First-principles data

According to LAK, AgTlInAlF6 (F-43m, no. 216) (remark: doubtful: the cell and its end members may not have kept one structure) has an energy of mixing from AgTl2AlF6 and AgIn2AlF6 in the Fm-3m structure of -0.275 meV/atom.